DFT results

We ran PBEsol on r²SCAN geometries on an added Al atom in hydrogenated amorphous silicon carbide with 42% H (SiC:H) (charge +3, Fermi level at mid-gap, mean over cells' lowest sites) (remark: not checked against measurements; the glass is a bond-switching model; charge or spin leaves the guest in some cells) and found that its dissolution energy relative to bulk Al is 5.17 eV and its solution energy relative to a free aluminum atom is 1.36 eV.
When the aqueous cleavage of the B-O bond of B(OH)2-OSi(OH)3 (a cluster model of borosilicate glass) by acetic acid (3 further explicit waters, etchant at 1 mol/L, associative path) is calculated with ωB97M-V/C-PCM//B3LYP-D4 (remark: this method missed its lab check; the change with temperature is unreliable), the log10(k_Eyring/s⁻¹) per bond at 80 °C with 1 mol/L etchant is 1.4.
We ran DFT-PBEsol on (In, H) co-doped rutile TiO2 (1 Ti-site In and 1 interstitial H in 8 f.u.) (lowest arrangement found, stress-free, space group P1, the ideal rutile cell's axes a ≤ b, single domain at 0 K and fixed strain) (remark: the same calculation in r2SCAN+rVV10 missed its lab check; undoped rutile TiO2 comes out much too soft) and found that its min. principal dielectric constant (static) is 40.7, its intermediate principal value of the static permittivity tensor is 80.8 and its static dielectric constant κ along the highest-permittivity principal axis is 149.
When the gas-phase reaction PMe2Ph → PMe2 + Ph is calculated with r²SCAN-D4//PBE0-D3(BJ) (remark: not checked against measurements), the bond dissociation energy at 298 K (as an enthalpy) is 322.2 kJ/mol.
We ran hybrid DFT (HSE06) on interstitial Ru in α-Al2O3 (space group R-3c) (in its lowest form at each charge) (remark: not checked against measurements) and found that its lowest diagonal component of the elastic dipole tensor in its principal axes, for charge state +2 and a Fermi level at the valence band edge (positive if it swells the crystal) is 16.2 eV, its middle eigenvalue of the elastic dipole tensor, charge state +2, E_F at the valence band maximum (positive for lattice expansion) is 16.2 eV and its highest principal component of the elastic dipole tensor, P_max (charge state +2, Fermi level at the valence band maximum, positive for expansion of the host) is 40.4 eV.
When an O atom (bonded to 2 Ga and 1 Zn at 1.81 to 1.88 Å) in amorphous indium gallium zinc oxide with an atomic ratio of In:Ga:Zn = 1:4:1 (defect-free, quenched sample 1) is calculated with DFT (r2SCAN) (remark: such values missed their lab check; a learned potential made the glass), the NQCC C_Q for ¹⁷O is 4.84 MHz and the quadrupolar asymmetry is 0.59.
We ran RPBE//r²SCAN+rVV10 on the reaction Cl* + H* → HCl(g) (recombinative desorption) at the two atoms of one dimer (Si-Cl and Si-H) on otherwise clean Si(001)-2x1 strained in plane by +1.5% (2.44 nm² cell) (remark: not checked against measurements) and found that its energy of reaction to the separated products is 2.36 eV, its energy of reaction to the adsorbed products (desorption not included) is 2.42 eV and its desorption energy of the gas-phase product is -0.06 eV.
We ran scalar-relativistic r²SCAN on the isolated neutral Ne–Cu diatomic system (lowest electronic state found, positive if the Cu end is positive) and found that its dipole moment at a separation of 1 Å is -4.41 D, its dipole moment at a separation of 1.1 Å is -4.03 D, its dipole moment at a separation of 1.2 Å is -3.70 D, its dipole moment at a separation of 1.3 Å is -3.41 D, its dipole moment at a separation of 1.4 Å is -3.15 D and its dipole moment at a separation of 1.5 Å is -2.90 D.
We ran DFT-PBEsol on the band of the skeletal bend at CH bonded to two C (the lower in wavenumber of 2 such; one mode per cell) at the reacting site after the step O-H* + SiPh(OMe)3 → O-SiPh(OMe)2* + MeOH on α-cristobalite SiO2(101) surface with 4.9 single silanol groups per nm² (1.6 nm² cell) (remark: not checked against measurements; the product may have lower forms; rough, from few k-points) and found that its integrated IR absorption intensity per cell, summed over both in-plane polarisations is 0.1 km/mol.
We ran DD-PBE0 on O interstitial in amorphous In-Zn-O (In:Zn = 1:3) (mean over sites, Fermi level at the conduction band minimum, against ½O2) (remark: a learned potential made the glass; not checked against measurements, and a related check on crystals missed) and found that its defect formation energy E^f[X^q] for q = 0 is 0.83 eV and its defect formation energy E^f[X^q] for q = -2 is -0.87 eV.
We ran ωB97M-V//ωB97X-D3(BJ) on ClF4⁺ formation from gaseous ClF5⁺ by neutral loss of F (remark: not checked against measurements) and found that its energy change on dissociation at 0 K is 0.14 eV.
We ran r²SCAN-D4//ωB97X-D3(BJ) on the gas-phase dissociative ionization e⁻ + SeH(NMe2) → Se(NMe2)⁺ + H + 2 e⁻ (remark: not checked against measurements) and found that its thermodynamic threshold energy at 0 K is 10.39 eV.
When a free-standing 0.53 nm thick (001) film of TiSi2 (space group Cmcm) (3 atomic layers) is calculated with DFT (r2SCAN) (remark: not checked against measurements), the E − E_bulk per atom at 0 K is 0.599 eV atom⁻¹ and the (E − E_bulk)/A at 0 K (A the nominal surface area) is 1.81 J m-2.
We ran r²SCAN + transition-state theory on interstitial H in amorphous In-Zn oxide (In:Zn = 1:2) (mean over samples) (remark: a learned potential made the glass; the activation energy is too high, to judge by measurements) and found that its lg(D / cm² s⁻¹) at 100 °C, Fermi level at E_C, with trapping at charge -1 is -17.8, its lg(D / cm² s⁻¹) at 200 °C, Fermi level at E_C, with trapping at charge -1 is -14.3, its lg(D / cm² s⁻¹) at 300 °C, Fermi level at E_C, with trapping at charge -1 is -11.9 and its lg(D / cm² s⁻¹) at 400 °C, Fermi level at E_C, with trapping at charge -1 is -10.3.
When the gas-phase dissociative ionization e⁻ + SiF(OMe) → SiF⁺ + OCH3 + 2 e⁻ is calculated with B2GP-PLYP-D3(BJ)//ωB97X-D3(BJ) (remark: not checked against measurements), the thermodynamic threshold energy at 0 K is 12.30 eV.
We ran HSE06 on r²SCAN+rVV10 geometries on cation-deficient rocksalt GaN with 6.25% Zr and 2.08% compensating vacancies on the cation sublattice (stress-free, one quasi-random Ga44Zr3N48 cell) (remark: not checked against measurements) and found that its highest occupied level relative to that of the wurtzite phase, aligned at the anions is -0.71 eV and its conduction band minimum relative to that of the wurtzite phase, anion-aligned is -1.01 eV.